First-principles data

RPBE run on substitutional Mn (for Al) at the Al3Sc/wurtzite-AlN (111)/(000-1) coincidence interface, AlN N-terminated, 1 solute per 1.16 nm², 4:13 surface unit cell match, twist angle 13.9°, AlN strain 3.2% and 3.2% (remark: not checked against measurements; an idealized interface, with no sites tried inside the AlN) finished: segregation energy at the most stable site, relative to a substitutional site in bulk Al3Sc (negative = favorable segregation) = -0.42 eV
r2SCAN with semicore states run on non-crystalline In-Ga oxide of metal composition In:Ga = 3:1, In atom (bonded to 5 O at 2.02 to 2.26 Å), sample 6, generated by quenching, no defect introduced (remark: such values missed their lab check, which had only other elements; a learned potential made the glass) finished: ¹¹⁵In nuclear quadrupole coupling constant (C_Q) = -409 MHz
PBEsol run on TiSi2 in Cmcm, randomly placed interstitial O atoms, 3.0 per 100 lattice sites, begun on the site that a later DFT search found finished: crystallographic density D_x = 4.10 g/cm³, volume change relative to the perfect crystal with the same number of lattice sites (uncertainty at least 0.5 percentage points) = 2.2 %
r2SCAN run on non-crystalline Ga-Zn oxide of metal composition Ga:Zn = 2:1, Ga atom (neighbours O at 1.79, 1.84, 1.88 and 1.90 Å; nearest metal Zn at 2.89 Å; 2.29 Å from the defect) at interstitial H (charge +1; as a hydroxyl; nearest metals Ga at 2.3 Å, Zn at 2.4 Å, Ga at 2.5 Å, Ga at 2.5 Å and Zn at 2.6 Å) (remark: not checked against measurements; a learned potential made the glass; without the cell's charged background, about 0.2 eV higher per unit of positive charge; with the core hole its sign may differ) finished: initial-state Ga 1s core-level shift (CLS) from the mean Ga binding energy in the defect-free film = 0.18 eV, initial-state gallium 1s core-electron binding energy minus that of the same atom without the defect = 0.68 eV
HISS run on Ge substituting for Si near the interface of SiO2 on Si3N4, 0.9 Å from interface 2 in a-SiO2, coordinated by 1 N and 3 O (remark: one site in one model; shallow levels aren't counted) finished: preferred charge state for a Fermi level at the valence band top of amorphous Si3N4 = 0.00 e, stable charge state with the Fermi level at the conduction band minimum of a-Si3N4 = -2 e
RPBE + transition-state theory with a kT/h prefactor run on dangling bond of As3≡Ga• type near the In0.5Ga0.5As(110)/Al2O3 interface, 1.2 Å into the In0.5Ga0.5As from interface 1, the upper (110) face of In0.5Ga0.5As against Al2O3, total charge 0, reaction: Ga• + H2O → Ga-OH + H (remark: one path at one site in one model; the released atom ends up bonded, not free; a carrier stays in the bands, so the reacting atoms have another charge; not checked against measurements) finished: base-10 logarithm of the reverse rate constant (s⁻¹) including zero-point energy at 125 °C = 2.3, base-10 logarithm of the reverse rate constant (s⁻¹) including zero-point energy at 400 °C = 6.9
PBEsol on r2SCAN geometries run on OsAl in Pm-3m, cubic, vacancy-mediated Cd diffusion, substituting for Os, as a complex with a vacant Os site (remark: not checked against measurements) finished: impurity–vacancy binding energy (positive if attractive) = 0.26 eV
LAK on r2SCAN geometries run on amorphous phase of In-Ga-Zn-O with 1:4:1 cation stoichiometry, O atom (bonded to 2 Ga and 1 Zn; 3.95 Å from the defect) at an O vacancy holding one H (charge -1; as H on metal; the missing O was bonded to 3 Ga and 1 Zn; nearest metals Ga at 1.5 Å, Ga at 1.8 Å, Zn at 2.2 Å, Ga at 2.4 Å and Zn at 3.4 Å) (remark: such values missed their lab check; a learned potential made the glass; it may ionize in a larger cell; metals trap two of the electrons, and in HSE06 such forms are almost never as stable as charge +1) finished: C_Q (e²qQ/h) of ¹⁷O = 5.82 MHz
r2SCAN run on hexagonal GaN, Ta_i defect, μ_tot(q = +2) = 1 μB, μ_tot(q = +1) = 0 μB, q = +2 in a metastable atomic configuration (remark: the same atoms are lower as another defect; such values missed their lab check) finished: structural relaxation energy of the q = +2 state from the atomic positions of the q = +1 state = 0.69 eV, dimensionless Huang–Rhys coupling constant S for the defect relaxing in charge state +2 from its charge +1 geometry = 36, 1D effective phonon energy ħΩ, charge +2, +2/+1 CCD = 16 meV, structural relaxation energy of the q = +1 state from the atomic positions of the q = +2 state = 0.74 eV, dimensionless Huang–Rhys coupling constant S for the defect relaxing in charge state +1 from its charge +2 geometry = 36, 1D effective phonon energy ħΩ, charge +1, +2/+1 CCD = 18 meV
rev-vdW-DF2 run on adsorbed SiH3Cl → adsorbed SiH3 + adsorbed Cl on Co/Si-terminated CoSi(100) bearing 0.6 iPr-dad ligands per nm², 1.56 nm² cell, iPr-dad: 1,4-diisopropyl-1,4-diazabutadiene finished: breaking Si-Cl bond distance at the TS = 2.63 Å, ν‡ (magnitude of the imaginary frequency, fixed slab) = 77 cm⁻¹, net QTAIM charge on the adsorbate in the transition state = -0.41 e, ZPVE correction to the forward barrier height = -0.02 eV
r2SCAN+rVV10 run on slab model of the orthorhombic Pca21 Hf0.5Zr0.5O2 (001) surface (free-standing, 6 cation layers), P along c, Hf/Zr alternating planes, 1×2, +P face capped with 2 OH⁻ and −P face with 2 H⁺, 2×Nd_Hf and 1×V_O per 53 Å² cell, dopants in the centre layers (remark: not checked against measurements; the doped film is only metastable) finished: ECN_av(Nd) = 6.05, average bond length around neodymium = 2.344 Å, ⟨q_Bader⟩ of Nd = 2.14 e, d_min(Nd–Nd) = 3.53 Å, smallest separation between neodymium and a vacant oxygen site = 1.82 Å, mean bond-vector change far from the dopant atoms = 0.15 Å
one-shot HSE06 on r2SCAN+rVV10 orbitals and geometries run on slab model of the monoclinic HfO2 (111) surface (P21/c, free-standing, 6 cation layers), bare, Al_Hf (1) with H_i (1) per 49 Å² cell, both in the surface cation layer (remark: the same calculation in r2SCAN+rVV10 missed its lab check) finished: E(Al in the given layer) − E(Al at the film center) = -1.127 eV per Al
PBEsol on HSE06 geometries run on baddeleyite (ZrO2), (Hf_Zr + Ti_Zr) complex, charge -1, spin 1/2, about C1 symmetry, nucleus: O with 2 Zr at 2.04 to 2.06 Å and 1 Ti at 2.06 Å, 2.06 Å from the atom with the most spin finished: ¹⁷O isotropic hyperfine coupling constant = 2.50 MHz, anisotropic ¹⁷O hyperfine coupling constant b (A∥ = a + 2b) = -1.03 MHz, oxygen-17 quadrupole coupling constant (QCC) = -0.66 MHz, spin density integrated over the atom's Voronoi cell = 0.000 electrons
ωB97M-V/SMD//B3LYP-D4 run on the aqueous oxidation of the Ge-Si bond of GeH2(OH)-SiH3 (a cluster model of SiGe) by peracetic acid with HF, 3 further explicit waters, etchant at 1 mol/L, its parts already together, multistep oxidation (remark: this method missed its lab check) finished: reactant complex (RC) electronic energy relative to infinitely separated reactants = -36.4 kJ mol⁻¹, electronic energy of TS1 (Si–O bond formation) relative to the isolated reactants = 30.9 kJ mol⁻¹, ΔE_INT with the bond unbroken vs. separated reactants = 9.8 kJ mol⁻¹, electronic energy of the second transition state relative to the separated reactants (Ge-O forms, Ge-Si breaks, O-O breaks and 3 H transfers) = 25.6 kJ/mol, ΔE_elec of the product complex vs. separated reactants = -501.7 kJ mol⁻¹
rev-vdW-DF2//r2SCAN+rVV10 run on initially unpassivated InP(110) with oxygen adsorbed to an areal density of 0.7 atoms/nm², 1.47 nm² surface cell (remark: r2SCAN+rVV10 missed its lab check on level shifts; this coverage is unstable against its neighbours, or a lower structure was missed) finished: ΔE_vac vs. the unmodified surface (referenced to the potential deep in the slab) = 0.25 eV
r2SCAN run on β-Ga2O3, (Al_Ga + V_O) complex, O site with 3 Ga neighbours at a mean 1.91 Å and Ga site with 6 O neighbours at a mean 2.00 Å, magnetic moment 1 μ_B at q = +1 and 0 μ_B at q = 0, metastable configuration at q = 0 (remark: one charge is never the lowest (negative U); the pair isn't bound at some charges; the host also self-traps holes; such barriers missed their lab check, and real ones can be far lower) finished: Marcus activation energy for hole capture by the defect in charge state 0 = 0.06 eV
HSE06 run on polar-oriented Al0.25Ga0.75N with Si3N4 overlayers, Si atom (bonded to 3 N at 1.64 to 1.69 Å; 2.1 Å from the defect's centre; 1.8 Å into the amorphous Si3N4 from the interface at the metal face (0001) of Al0.25Ga0.75N) at an N vacancy (charge +3; 1.2 Å into the amorphous Si3N4 from the interface at the metal face (0001) of Al0.25Ga0.75N) in a stack (remark: one small model of the interface) finished: ground-state intrinsic atomic orbital (IAO) charge on the silicon atom = 1.49 e
HSE06 run on cubic Y2O3 in Ia-3, cubic, (Ge_Y + Hf_Y) complex, charge -1, spin 1/2, on the Y site with 6 O at a mean 2.28 Å and the Y site with 6 O at a mean 2.28 Å, about C1 symmetry, nucleus: O with 3 Y at 2.14 to 2.21 Å, 3.39 Å from the atom with the most spin (remark: the sign means little, as η is near 1) finished: oxygen-17 quadrupole coupling constant (QCC) = 1.24 MHz, EFG asymmetry (V_xx − V_yy)/V_zz = 0.93
PBEsol on HSE06 geometries run on hexagonal La2O3 in P-3m1, vacancy of O next to interstitial H, charge -3, spin 1, on the O site with 4 La at a mean 2.39 Å, about C3v symmetry, nucleus: La with 7 O at 2.37 to 2.79 Å, 3.87 Å from the atom with the most spin, mean of 3 alike (remark: not fully relaxed) finished: spin density integrated over the atom's Voronoi cell = 0.043 electrons
rev-vdW-DF2 run on bare wurtzite ZnO(10-10), ordered monolayer of the amine C18H39N (R-NH2 → RNH2*, R = octadecyl), 3.98 molecules per nm², 2 per cell finished: count of tail torsion angles in the gauche state = 0 per cell, number of adsorbate–surface bonds averaged over the molecules = 1 per molecule, average N(molecule)–Zn(surface) bond distance = 2.08 Å
LC-ωPBE-D3(BJ)/SMD//B3LYP-D4 run on the aqueous cleavage of the Si-O bond of Si(OH)2-O in the ring Si(OH)2O(SiH2O)3 (a cluster model of SiO2) by H3PO4 with H3O⁺, 3 further explicit waters, etchant at 1 mol/L, its parts already together, associative path (remark: this method missed its lab check; in ωB97M-V/SMD it lies below a neighboring minimum, so is no barrier from that side) finished: relative Gibbs energy of TS2 (hydrogen transfer, 25 °C, separated reactants as zero) = 53.4 kJ mol⁻¹
r2SCAN ΔSCF on r2SCAN+rVV10 geometries run on GaAs(100)-(2×2), ending in As dimers with one H each, C atom (in C5H16NSi, which has no bond to the surface; bonded to 3 H and Si; C-Si 1.85 Å; one of 2 alike) of reacted SiMe3(NMe2) (turned into C5H16NSi (with H from the slab, with no bond to the surface)), surface coverage 0.78 nm⁻² (remark: its lab check passed, but had no case like this; other products may be lower) finished: E_B(C 1s) (adsorbate-free surface E_vac = 0, calibrated to one experimental line) = 289.78 eV
PBEsol on HSE06 geometries run on amorphous Al2O3 on β-Ga2O3(-201), O vacancy (charge 0; 3.1 Å into the β-Ga2O3 from the interface; nearest its centre are Ga at 1.5 Å, Ga at 2.0 Å and Ga at 2.1 Å) in a stack (remark: atoms' shifts narrowly missed their lab check; one small model of the interface; the glass has partly ordered) finished: initial-state Ga 2p core-electron binding energy shift (ΔCEBE) induced by the defect on one atom lying 3.4 Å from its centre, the higher in value of 2 classes at that radius = 0.15 eV
r2SCAN+rVV10 run on adsorbed Mn6 cluster on an α-cristobalite SiO2(101) slab with areal densities of 2.4 nm⁻² for OSi(CH3)3 and 2.4 nm⁻² for OH, most stable three-dimensional or standing geometry (remark: may include a change of the surface itself; an atom lies within the surface; its magnetic state differs between methods) finished: minimum intra-cluster Mn-Mn bond length = 2.57 Å, distance to the nearest surface O atom = 2.17 Å, total Bader charge of the cluster = 0.45 e, μ_spin(cluster), Hirshfeld = 25.7 μ_B, cluster–support adhesion energy, E_adh (gas-phase cluster fixed in the adsorbed geometry as reference, positive for binding) = 1.16 eV
HSE06 on r2SCAN geometries run on non-crystalline In-Zn oxide of metal composition In:Zn = 5:1, In atom (bonded to 5 O; 3.89 Å from the defect) at an O vacancy (charge 0; the missing O was bonded to 3 In; nearest metals In at 1.7 Å, In at 1.8 Å, In at 2.1 Å, In at 3.5 Å and In at 3.8 Å) (remark: such values missed their lab check, which had only other elements; a learned potential made the glass; it may ionize in a larger cell) finished: ¹¹⁵In nuclear quadrupole coupling constant (C_Q) = 166 MHz
r2SCAN+rVV10 run on wurtzite GaN with 8.33% Ca and 8.33% Si on the cation sublattice, Ga40Ca4Si4N48 SQS (one configuration), (0001) film strained biaxially by 0%, homogeneous +P to -P or reverse switching through the layered hexagonal structure (remark: this method missed its lab check; real films switch at far lower fields) finished: theoretical intrinsic coercivity from the steepest slope of the polarization-reversal path, forward = 42.7 MV/cm, theoretical intrinsic coercivity from the steepest slope of the polarization-reversal path, backward = 41.5 MV/cm
r2SCAN+rVV10 run on wurtzite AlN containing 8.33 at.% yttrium relative to total cations, Al44Y4N48 SQS (one configuration), (0001) film strained biaxially by -3%, homogeneous +P to -P or reverse switching through the layered hexagonal structure (remark: not checked against measurements; the band's highest image may be no saddle) finished: ferroelectric switching energy barrier = 630.4 meV per formula unit
PBEsol on r2SCAN geometries run on Pd2Si in P-62m, interstitial Au (remark: not checked against measurements) finished: Au defect formation energy (reference: elemental bulk Au) = 0.88 eV
r2SCAN run on Pca2₁ ZrO2 with 12.5% Ga on cation sites, compensated by vacancies on 3.12% of O sites, (111) film with ε_xx = ε_yy = 0% in the film plane, one quasirandom Zr28Ga4O62 supercell, monodomain, index 1 for the long axis, index 3 for the polarization direction relative to fluorite (remark: not checked against measurements; the polar phase is strongly distorted) finished: elastic tensor component C44 = 63 GPa, elastic tensor component C55 = 47 GPa, elastic tensor component C66 = 66 GPa
r2SCAN run on bixbyite In2O3 in Ia-3, cubic, (Mg_In + N_O) complex, charge +1, C1 symmetry, local vibrational mode: the 2nd highest of 2, in a phonon gap (remark: its lab check passed, but had no case like this; may lie within the host's longitudinal optical band) finished: harmonic wavenumber shift Δν̃ of the ²⁶Mg-labelled defect relative to the ²⁴Mg defect = -1.6 cm⁻¹
PBEsol on rescaled r2SCAN geometries run on RuSi in Pm-3m, cubic, freestanding 3.06 nm thick membrane with (100) surface orientation, made, 21 atomic planes, top and bottom surfaces terminated by silicon finished: Fermi-level DOS per atom = 0.266 states/(eV atom)
HSE06-D3(BJ) on r2SCAN+rVV10 geometries run on one Ar atom on a free-standing trigonal-prismatic (1H) WSe2 monolayer with one missing Se in each face at the closest possible spacing, permeation TS (remark: bonds of the sheet break open; new bonds form within the sheet) finished: μ_anti,max (PAW sphere) = 0.56 μ_B, largest absolute atomic moment inside the PAW augmentation sphere = 0.57 μ_B, calculated gap between the highest occupied and lowest unoccupied states at Γ for a sheet supercell of 79 atoms = 0.96 eV